Calculated properties

Compound & Symmetry & Case & Functional & Distance between the Al-As neighbours that the load stretches most (at 0% compressive strain) [Å] & Distance between the Al-As neighbours that the load stretches most (at 0.8% compressive strain) [Å] & Distance between the Al-As neighbours that the load stretches most (at 2% compressive strain) [Å] & Distance between the Al-As neighbours that the load stretches most (at 4% compressive strain) [Å] & Distance between the Al-As neighbours that the load stretches most (at 6% compressive strain) [Å] & Distance between the Al-As neighbours that the load stretches most (at 8% compressive strain) [Å] \\
\hline
AlAs & F$\bar{4}$3m & under uniaxial compression along [100], all other stress components relaxed & r²SCAN & 2.457 & 2.455 & 2.452 & 2.448 & 2.445 & 2.442 \\